Computed values

With r2SCAN with spin-orbit coupling, self-consistent, we obtain for FeIr3 (I4/mmm) a self-consistent anisotropy constant K in r2SCAN of -12.91 MJ/m³ and a self-consistent anisotropy energy per magnetic atom in r2SCAN of -4.444 meV.

With r2SCAN+U, we obtain for Bi$_{2}$VO$_{5}$ (I4mm, no. 107) a density of 8.06 g/cm³ and an energy above competing phases of 60 meV/atom.

With r2SCAN+U, we obtain for MnCr2O5 (Cc) a formation energy of -2.14 eV per atom.

Calculations on ZrTiH$_{4}$ (P4/mmm, no. 123) with DFT (r2SCAN) yield a density of 4.85 g/cm³, an energy above competing phases of 20 meV/atom, a cohesive energy of 3.85 eV/atom and a states at Fermi level of 0.25 per eV per atom.

Calculations on MgCoNi (P3m1, no. 156) with DFT (r2SCAN) yield a magnetic moment of 0.66 μB per atom.

Calculations on Li2LaRh (Fm-3m) with r2SCANh yield a formation energy of -0.12 eV per atom.

With DFT (r2SCAN), we obtain for MoSi2-type FeAl$_{2}$ a density of 4.81 g/cm³, a cohesive energy of 4.21 eV/atom and a states at Fermi level of 0.01 per eV per atom.

Calculations on LiBeBN$_{2}$ (Cccm, no. 66) with DFT (r2SCAN) yield a magnetic moment of 0.00 μB per atom.

Calculations on Li$_{2}$NiFeO$_{4}$ (P2/m, no. 10) with DFT (r2SCAN) yield a formation energy of -1.69 eV per atom.

With a study of an altermagnet's splitting in HSE06 (with r2SCAN+U's k-mesh correction), we obtain for FeF$_{4}$ (iron tetrafluoride) (Fdd2, no. 43) a mean altermagnetic splitting in HSE06 of 0.058 eV.

Calculations on α-WB (I41/amd) with DFT-PBE yield a density of 15.42 g/cm³, a cohesive energy of 7.69 eV/atom and a states at Fermi level of 0.30 per eV per atom. Experimentally, WB (I41/amd) has a density of 15.2 g/cm³ (298 K) and a cohesive energy of 7.73 eV per atom (tetragonal, atomization energy from thermochemical data at 298 K).

Calculations on NiAlF6 (P-1) with r2SCAN+U yield a formation energy of -2.81 eV per atom.

Calculations on MnAlO$_{3}$ (Pna2$_{1}$, no. 33) with DFT (r2SCAN) yield a calculated least direct gap of 0.20 eV.

With r2SCAN+rVV10, we obtain for CsMn2SbS (I4mm) a largest altermagnetic splitting of 0.71 eV, a mean altermagnetic splitting of 0.296 eV and a lead of the best altermagnetic order over the best other of 1.1 meV per magnetic atom.

With DFT (r2SCAN), we obtain for Hf2Al4C5 (R-3m) a shear modulus of 144 GPa and a Young's modulus of 348 GPa.

With DFT (r2SCAN), we obtain for Ba$_{7}$O$_{2}$(O$_{2}$)$_{5}$ (I4/mmm, no. 139) a volume of 17.7 Å³ per atom.